Computed values

| Formula | Space group | System | Method | Remark | Result |
|---|---|---|---|---|---|
| AgInBr₂ | P3̄m1 | - | MACE-MPA-0 (machine-learned potential) | - | cell volume per atom 30.7 Å3/atom |
| PbGeNAs | P3m1 | - | LDA | - | cell volume per atom 18.1 Å3/atom |
| AlIn₃PAs₃ | Pm | at 6 GPa | PBE | - | me* 0.06 m₀ |
| B1 SnC | - | - | rev-vdW-DF2 | - | N(E) within ~0.2 eV of EF 0.436 states/eV per atom; average Fermi velocity 6.879 10⁵ m/s; ΔE relative to Imm2 193.6 meV/atom |
| Li2O | Fm-3m | +3.6% biaxial strain in the (001) plane, other dimensions held | SevenNet-l3i5 (machine-learned potential) | - | elastic strain energy 13.43 meV/atom; average in-plane stress (tensile positive) 6.667 GPa |
| NiCuIn | P6₃/mmc | - | PET-OMat-S (machine-learned potential) | - | cell volume per atom 14.6 Å3/atom |
| W4SSe7 | P3m1 | +3.6% uniaxial strain along [1-100] | PET-MAD-S 1.6+D3(BJ) (machine-learned potential) | - | cell volume per atom 20.9 Å3/atom |
| AuIn₃ | C2/m | - | PET-OMat-S (machine-learned potential) | doubtful | G_VRH 8.29 GPa; Hill Young's modulus EH 23.23 GPa; Hill-averaged Poisson ratio 0.401; aggregate compressional wave velocity VP 2.396 km s⁻¹; isotropic aggregate VS 0.974 km s⁻¹; θD from the mean sound velocity 111.2 K |